DFT results

monoclinic SnGePb<sub>3</sub> (space group Cm)
functional: r2SCAN+SOC
density of states within about 0.2 eV of the Fermi level: 0.170 states/eV per atom